{"compound": "CaZn2P2", "space_group": "P-3m1", "method": "r²SCAN+rVV10", "formation energy [eV per atom]": -0.84}
{"compound": "Na3B5O8S", "space_group": "P21/c", "method": "HSE", "computed minimum vertical gap between the valence and conduction bands [eV]": 5.28}
{"compound": "Ba1 S3 Te1", "space_group": "Pnma", "method": "r²SCAN", "cell volume per atom [Å^3/atom]": 29.1}
{"compound": "V5Si", "space_group": "Cmmm", "system": "(131) surface", "method": "r²SCAN", "electron work function [eV]": 4.69}
{"compound": "Tl2CdGeTe4", "space_group": "I-42m", "method": "HSEsol", "formation energy [eV per atom]": -0.31}
{"compound": "Ca1 In3", "space_group": "P6₃/mmc", "method": "r²SCAN+rVV10", "shear modulus μ [GPa]": 9, "modulus of elasticity in tension [GPa]": 25}
{"compound": "olivine-type Mg₂SnSe₄", "method": "r²SCAN", "crystallographic density Dx [g cm⁻³]": 4.54, "formation energy with respect to competing phases [meV atom⁻¹]": 7, "cohesive energy [eV per atom]": 3.41}
{"compound": "Br4 I3 Ta3 Te1", "space_group": "P3m1", "method": "rev-vdW-DF2", "crystallographic density Dx [g cm⁻³]": 7.08, "formation energy with respect to competing phases [meV atom⁻¹]": 12}
{"compound": "Y3InC", "space_group": "Pm-3m", "system": "(100) surface", "method": "r²SCAN", "surface energy per unit area [J/m²]": 1.25}
{"compound": "Co7 Dy3 Mn2", "space_group": "R3̄m", "method": "r²SCAN", "remark": "4f levels left out", "computed energy gap [eV]": 0.00}
{"compound": "F4 Mn1 Sn1", "space_group": "P1̄", "method": "r²SCAN+U", "bulk modulus B0 [GPa]": 25}
{"compound": "TbCu4Au", "space_group": "F-43m", "method": "r²SCAN", "remark": "4f levels left out", "computed energy gap [eV]": 0.00}